Simulation summary

PBE+D3(BJ) predicts that an isolated sheet of Bi2Sb2Se3Te3 (space group Cm) (thickness of 2 layers) has a mean nearest-neighbour distance of 2.921 Å, a vertical distance between the top and bottom atoms of 17.21 Å and an average spacing between adjacent layers of 9.843 Å.